According to DFT-PBEsol, Pb3MgS2Se2 in No. 160 has a D_calc of 7.209 g/cc, a ⟨dNN⟩ of 2.878 Å, a unit cell dimension a of 4.116 Å, a cell length c of 40.88 Å and an average distance from the Mg site to its 6 nearest neighbors of 2.754 Å. According to HISS, Rh2In3 in No. 164 (uniaxial [0001] strain of -2.4%) (remark: without LO-TO splitting) has a highest optical phonon frequency at Γ of 222 cm⁻¹. According to DFT (r2SCAN), ScZrN2 in No. 166 (remark: without LO-TO splitting) has a highest optical phonon frequency at Γ of 582 cm⁻¹. At the hybrid DFT (HSE06) level, Ni4InSb in No. 12 shows an E_f of -0.09 eV atom⁻¹. At the DFT-PBEsol level, CuHg2GaTeS3 in No. 1 (remark: doubtful: the gap is so narrow that the bands may be crossed or inverted) shows a theoretical smallest valence-to-conduction band gap at the same k-point of 0.117 eV. At the DFT (r2SCAN) level, ReIr5 in Cmmm (-1.5% biaxial strain in the (001) plane) shows a lowest ω_opt(Γ) (< 0 if imaginary) of 112.2 cm⁻¹. At the DFT (r2SCAN) level, MgCN2 in No. 12 shows a Voigt–Reuss–Hill shear modulus of 30.28 GPa, a polycrystalline Young's modulus (Hill) of 83.11 GPa, a Poisson's ratio (Hill) of 0.372, a polycrystalline longitudinal sound velocity of 7.757 km/s, a transverse sound velocity vt of the polycrystalline aggregate of 3.500 km/s and a Debye temperature derived from elastic moduli of 531.6 K. According to DFT-PBEsol, Sn3NO4F3 in No. 146 has an elastic modulus C33 of 36.13 GPa, an elastic modulus C44 of 2.36 GPa, a Poisson's ratio (Hill) of 0.350, a polycrystalline longitudinal sound velocity of 2.089 km/s, a transverse sound velocity vt of the polycrystalline aggregate of 1.003 km/s and a Debye temperature derived from elastic moduli of 129.7 K. At the HISS level, TiRuAl4 in No. 38 shows a theoretical Eg of 0.00 eV. At the HSE12s level, Ti3S2Se4 in No. 164 (lattice fixed to that of Ge3S2Se4) shows a theoretical Eg of 0.00 eV. According to WC, Si7Ge9 in No. 156 (uniaxial [0001] strain of +0.8%) (remark: doubtful: the gap is so narrow that the bands may be crossed or inverted) has a theoretical Eg of 0.07 eV. According to DFT (r2SCAN), Pd4S in No. 114 has a unit cell dimension a of 5.150 Å, a cell length c of 5.616 Å, a D_calc of 10.21 g/cc, a ⟨dNN⟩ of 2.345 Å, a shortest S–neighbor distance in the first coordination shell of 2.345 Å and a maximum first-shell S–neighbour separation r_max of 2.486 Å. Experimentally, it has a = 5.115, c = 5.59 Å (tetragonal, Pd4Se type) and a density of 10.27 g/cm³ (single crystal, 298 K). According to hybrid DFT (HSE06), orthorhombic ZnSiN2 (+0.5% (001) biaxial strain) has a theoretical Eg of 4.80 eV. According to DFT (LDA), Pb3Ge5 in Pmm2 has a Debye temperature derived from elastic moduli of 204.6 K. At the hybrid DFT (HSE06) level, MgAg2TiSe4 in No. 82 (applied [110]–[001] shear of +0.75%) shows a theoretical Eg of 2.00 eV. According to PET-OMat-S (machine-learned potential), MnGa4 in No. 229 (+2% (001) biaxial strain) has a cell volume per atom of 18.1 Å3/atom. At the hybrid DFT (HSE06) level, L12 PtNi3 (+1% (110) biaxial strain) shows a theoretical Eg of 0.00 eV. At the DFT (r2SCAN) level, HfRhPtIn in No. 119 shows an electronic density of states near the Fermi level (within about 0.2 eV) of 0.252 states/eV per atom, an average Fermi velocity of 3.480 10⁵ m/s, a Drude plasma energy ħω_p averaged over directions of 2.271 eV, a bare c-axis plasma frequency ωp,c of 2.765 eV, a ⟨ρλ⟩ (orientational average) of 44.18 10⁻¹⁶ Ω m² and a ρ0λ along c of 32.83 10⁻¹⁶ Ω m². According to PBEsol+D3(BJ), Al5AsSb4 in No. 82 has a theoretical Eg of 1.17 eV. According to HISS+SOC, CaSiSeO6 in No. 149 has a theoretical smallest valence-to-conduction band gap at the same k-point of 7.093 eV, a Voigt–Reuss–Hill shear modulus of 85.97 GPa, a polycrystalline Young's modulus (Hill) of 216.6 GPa, an elastic modulus C11 of 385.7 GPa, an elastic modulus C12 of 133.6 GPa and an elastic modulus C13 of 62.41 GPa. At the DFT-PBEsol level, LiYPdSn in No. 216 shows an E_f of -0.86 eV atom⁻¹. According to PET-OMAD-S (machine-learned potential), MgZr3N in No. 47 (uniaxial [100] strain of -2.4%) (remark: without LO-TO splitting) has a highest optical phonon frequency at Γ of 599 cm⁻¹. At the PET-OMat-S (machine-learned potential) level, Ag5Cu3 in No. 123 shows an E_f of 0.04 eV atom⁻¹. At the r2SCAN+D3(BJ) level, AlGaSeS in No. 6 shows an E_f of -0.86 eV atom⁻¹. According to optB88-vdW, Hf2GaC in No. 194 has an electronic density of states near the Fermi level (within about 0.2 eV) of 0.306 states/eV per atom. At the GW (G₀W₀@r2SCAN) level, Ba2Sr2P2O in I4/mmm (+2% biaxial strain in the (001) plane, other dimensions held) shows a theoretical Eg of 1.58 eV. According to DFT (LDA), ilmenite MgSnO3 has a cell volume per atom of 11.2 Å3/atom. According to MACE-MPA-0 (machine-learned potential), MgInGa4Se8 in No. 216 has a cell volume per atom of 24.2 Å3/atom. According to DFT (r2SCAN), Ga3AlBAs5 in No. 44 has an electron band mass of 0.14 m0. According to hybrid DFT (HSE06), VS2 in P42/mnm has a cell volume per atom of 16.9 Å3/atom. At the DFT (r2SCAN) level, zinc-blende BeSe (+1.2% (111) biaxial strain) shows a cell volume per atom of 17.6 Å3/atom. According to DFT (LDA), Cu3P in No. 221 (remark: without LO-TO splitting) has a highest optical phonon frequency at Γ of 473 cm⁻¹.